Simulation summary

Calculations on InGa2N3 in Cm with GLLB-SC yield a hole eff. mass (directional harmonic avg.) of 0.308 m0.